Crystal  Functional  Birefringence δ  Refractive index n  lab value
wurtzite gallium arsenide  HSE06+D3, of the electrons alone, at long wavelengths  0.064  3.183  GaAs (F-43m): refractive index 3.43 (at 1000 nm, wavelength approximate)